First-principles data

With LDA, we obtain for the cadmium carbodiimide (11-20) surface [R-3m] (15.9 Å thick) (remark: doubtful: it includes the strain energy of another functional's geometry) a specific surface energy of 0.6 J m-2.
With LDA, we obtain for the Sn3Si6C (100) surface [Imm2] (7.8 Å thick) (remark: doubtful: it includes the strain energy of another functional's geometry) a specific surface energy of 0.9 J m-2.
Calculations on the (010) surface of Ga4AlP4Sb [Cm] (7.9 Å film) with HSE06 yield a specific surface energy of 0.7 J m-2.
Calculations on the (111) surface of MnIr3 [Pm-3m] (8.7 Å film) with BEEF-vdW (remark: doubtful: it includes the strain energy of another functional's geometry) yield a specific surface energy of 2.3 J m-2.
Calculations on the AgIn5 (010) surface [Cmmm] (6.5 Å thick) with LDA (remark: doubtful: it includes the strain energy of another functional's geometry) yield a specific surface energy of 0.5 J m-2.
With rMS-RPBEl, we obtain for the strontium monoxide (10-11) surface [P63/mmc] (14.9 Å thick) (remark: doubtful: it includes the strain energy of another functional's geometry) a specific surface energy of 0.9 J m-2.
With PBEsol, we obtain for the CdSn2Te3 (100) surface [I4/mmm] (6.6 Å thick) a specific surface energy of 0.5 J m-2.
Calculations on the Rh2NiAl3 (110) surface [P4/mmm] (4.2 Å thick) with r2SCAN yield a specific surface energy of 2.0 J m-2.